DFT results

Q: What does DFT-PBE give for SnSiGe2 in P-4m2?
A: The a-axis lattice constant is 4.159 Å, the c lattice constant is 5.933 Å, the theoretical density is 4.726 g/cm³ and the mean nearest-neighbour (NN) spacing is 2.515 Å.

Task: estimate the DFT (LDA) result for Zr$_{2}$TaCo$_{3}$ in Cm.
Answer: electronic density of states near the Fermi level (within about 0.4 eV) 1.030 states/eV per atom, spin polarization ratio near the Fermi energy -10.75 % and maximum site-projected spin moment 0.830 μB

Q: What does DFT-PBEsol give for Cd$_{5}$ZnS$_{5}$Se in P2?
A: The ΔE$_{f}$ is -0.6 eV per atom.

Task: estimate the RPBE result for TiMoSi2 in Pmm2 (remark: doubtful: it includes the strain energy of another functional's geometry).
Answer: ΔE$_{f}$ -0.3 eV per atom

Q: What does BLYP give for Zr$_{3}$Ge$_{3}$N$_{8}$ in R3 (remark: doubtful: it includes the strain energy of another functional's geometry)?
A: The ΔE$_{f}$ is -0.7 eV per atom.

Q: What does AM05 give for SnGe2SiO8 in Immm?
A: The direction-averaged hole mass m$_{h}$ (harmonic mean) is 1.385 m0.

Task: estimate the DFT-PBE result for Cd$_{3}$Mg$_{3}$S$_{4}$Se$_{2}$ in P3m1.
Answer: volume 26 A^3/atom

Task: estimate the DFT-PBE result for GeS (germanium(II) sulfide) in R3m (remark: doubtful).
Answer: c lattice constant 10.02 Å